First-principles data

parallel CdI$_{2}$-type ZnCl$_{2}$-on-HfS$_{2}$ bilayer, AbC AbC stacked, stacking sequence read from the bottom up, capital letters denote anions, lattice-matched by strain
functional: DFT-LDA
remark: not checked against measurements
interlayer spacing between the facing atomic planes: 2.892 Å
electrostatic potential step (vacuum above minus below): 115.5 mV
interlayer shear mode of rigid layers: 18.4 cm-1
interlayer breathing mode of rigid layers: 35.6 cm-1

AbbA BaaB stacking of GaSe-type Ga$_{2}$SeTe (Se-Ga-Ga-Te from the bottom) on GaSe-type Ga$_{2}$SeTe (Te-Ga-Ga-Se from the bottom), sites labeled bottom to top, uppercase for anions and lowercase for cations
functional: r²SCAN+rVV10
remark: not checked against measurements
interlayer spacing between the facing atomic planes: 3.279 Å
interlayer shear mode of rigid layers: 12.2 cm-1
interlayer breathing mode of rigid layers: 23.6 cm-1

a bilayer of GaSe-type Ga2SeTe (Te-Ga-Ga-Se from the bottom) on SnSe2 in AbC AccA stacking, sites lettered from the bottom, anions in capitals, strained to a common lattice
functional: r²SCAN+rVV10
remark: not checked against measurements; rough, as the gap is nearly or fully closed
interlayer spacing between the facing atomic planes: 3.313 Å
electrostatic potential step (vacuum above minus below): -154.5 mV
interlayer shear mode of rigid layers: 14.9 cm-1
interlayer breathing mode of rigid layers: 24.7 cm-1
electron transfer from the lower layer to the upper: -5.87 ×10¹² cm⁻²

parallel-aligned van der Waals bilayer of MoSi$_{2}$N$_{4}$ with an AbBcBbA bottom layer and a BcCaCcB top layer, strain: -2% biaxial, stacking order: bottom → top, anions: uppercase
functional: optB86b-vdW
remark: not checked against measurements
interlayer spacing between the facing atomic planes: 2.991 Å
electrostatic potential step (vacuum above minus below): 107.8 mV
interlayer shear mode of rigid layers: 16.5 cm-1
interlayer breathing mode of rigid layers: 32.6 cm-1
mean electrostatic potential at the upper layer's atoms minus the lower's: 105.4 mV

a bilayer of BiTeCl (Cl-Bi-Te from the bottom) on BiTeCl (Te-Bi-Cl from the bottom) in AbC AcB stacking, sites lettered from the bottom, anions in capitals
functional: r²SCAN+rVV10
remark: not checked against measurements
interlayer spacing between the facing atomic planes: 2.679 Å
electrostatic potential step (vacuum above minus below): -59.7 mV
interlayer shear mode of rigid layers: 15.5 cm-1
interlayer breathing mode of rigid layers: 23.4 cm-1
mean electrostatic potential at the upper layer's atoms minus the lower's: -59.4 mV
electron transfer from the lower layer to the upper: 1.10 ×10¹² cm⁻²

parallel-aligned GaS homobilayer with AbbA-BccB stacking order, strain: -2% biaxial, stacking order: bottom → top, anions: uppercase
functional: r²SCAN+rVV10
remark: not checked against measurements
interlayer spacing between the facing atomic planes: 3.219 Å
electrostatic potential step (vacuum above minus below): -12.3 mV
interlayer shear mode of rigid layers: 15.3 cm-1
interlayer breathing mode of rigid layers: 29.4 cm-1
mean electrostatic potential at the upper layer's atoms minus the lower's: -12.3 mV
electron transfer from the lower layer to the upper: 0.50 ×10¹² cm⁻²

SnSSe (Se-Sn-S upward) on HfSe$_{2}$, AbC AcB stacked heterobilayer, stacking sequence read from the bottom up, capital letters denote anions, lattice-matched by strain
functional: DFT-LDA
remark: not checked against measurements
interlayer spacing between the facing atomic planes: 2.875 Å
electrostatic potential step (vacuum above minus below): -222.0 mV
interlayer shear mode of rigid layers: 17.2 cm-1
interlayer breathing mode of rigid layers: 32.2 cm-1

bilayer of H-MoSTe (Te-Mo-S from the bottom) on H-MoSTe (S-Mo-Te from the bottom) in AbA BaB stacking, sites labeled bottom to top, uppercase for anions and lowercase for cations
functional: optB86b-vdW
remark: not checked against measurements; sensitive to the choice of valence shells
interlayer spacing between the facing atomic planes: 3.493 Å